First-principles data

Formula, Symmetry, System, Functional, Remark, Result, observed
KSe, P63/mmc, on the lattice of KTe, DFT (PBEsol), without LO-TO splitting, highest Γ-point phonon frequency 250 1/cm, -
Sr2CdCl6, #162, external pressure of 1.5 GPa, HSE06+D3, without LO-TO splitting, highest Γ-point phonon frequency 216 1/cm, -
ScIr2Ga, #225, (110) plane strained biaxially by -2%, r2SCAN meta-GGA, -, V/N 14.6 A^3/atom, -
BaCa2SeO6, #148, (0001) plane strained biaxially by -2%, r2SCAN meta-GGA, -, V/N 13.8 A^3/atom, -
KTlI2, #160, -, r2SCAN meta-GGA, -, V/N 44.7 A^3/atom, -
silica (SiO2), #20, -, DFT-LDA, -, formation energy -3.14 eV per atom, "SiO2 (low-temperature quartz, P3121): formation enthalpy = -911.5 kJ/mol (298 K)"
Zr2GeSiO8, #82, -, DFT (PBEsol), -, formation energy -2.90 eV per atom, -
Ti4ZrV3C4, #160, -, SG4, -, V/N 12.6 A^3/atom, -